First-principles data

- initially bare 4H-SiC(11-20) after adsorption of 14.9 HCl per nm², 1.07 nm² supercell: r2SCAN+rVV10 (remark: a rebuilt layer, which a real surface needn't reach; from a provisional projection) mean Cl-Si ICOHP (added Cl bonded to 1 Si) -7.45 eV, mean Cl-Si bond order ICOBI (added Cl bonded to 1 Si) 0.87